DFT results

orthorhombic titanium sesquioxide (#60) was studied in SCAN+rVV10, where its calculated band gap equals 0.00 eV. In the lab, Ti2O3 (α, R-3c) shows a band gap of 0.1 eV (approximate value). orthorhombic Ru5Nb2Ta (100) (#55) (8.1 Å film) was studied in HISS, where its calculated band gap equals 0.00 eV. Within DFT-HSE06, hexagonal Ni5Mo (10-10) (#189) (3.8 Å film) is found to have a calculated band gap of 0.00 eV. Within DFT-r2SCAN, tetragonal Al3Sc5 (110) (#123) (11.0 Å film) is found to have a calculated band gap of 0.00 eV.